## MgLa₃Al₂ (P3̄m1, #164), neutral aluminum vacancy (VAl) (site 3 of 3), 48-atom cell, from the pure elements
PET-OMat-S (machine-learned potential) results
formation energy: 1.33 eV

## ordered YP₀.₈Sb₀.₂(112̄0) (R3̄m, #166), 8.0 Å film
PET-OMat-S (machine-learned potential) results
surface energy γ: 1.28 J m⁻²